{"compound": "Nb at the Ru(0001)/Si-terminated 3C-SiC(111) coincidence interface", "system": "optimal segregation site, A = 0.76 nm² per solute, coincidence lattice of 4:3 surface meshes, azimuthal rotation 30°, SiC strained by 1.4% and 1.4%", "method": "DFT (r2SCAN)", "remark": "an idealized interface, with no sites tried inside the SiC", "minimum Nb-C distance from the solute [Å]": 2.47, "minimum Nb-Ru distance from the solute [Å]": 2.68, "minimum Nb-Si distance from the solute [Å]": 2.77, "atoms-in-molecules (AIM) charge of the Nb solute atom [e]": 1.34, "Nb solute Voronoi volume [Å^3]": 14.7}